First-principles data

r2SCAN+rVV10 run on a-SiC:H (42 at.% H, Si40C44H60), reaction Si-C + HCl → Si-Cl + H-C of one molecule with one Si-C bond, lowest-lying among such bonds considered (remark: barely checked against measurements; the glass is a bond-switching model; probably about 0.2 eV too low, to judge by coupled cluster on molecules; the molecule may have easier ways to react) finished: relative TS energy ΔE_TS (w.r.t. the gas-phase reactant and guest-free glass) = 0.45 eV